Calculated properties

clean Si(001)-2×1, calculated in a cell of four dimers, neutral Bi atom on Si's site, 1.18 nm² cell by r²SCAN+rVV10 -> average bond length between Bi in the outermost atomic layer and its host neighbors 2.70 Å, ⟨d(Bi–host)⟩ for Bi in atomic layer 2 2.68 Å, mean Bi–host bond length in the third atomic layer (between the dimer rows) 2.66 Å, mean Bi–host bond distance at a fourth-layer site between the dimer rows 2.65 Å, average bond length between a Bi atom in the sixth atomic layer and its host neighbors 2.62 Å, mean Bi–host bond length at a layer-9 site 2.62 Å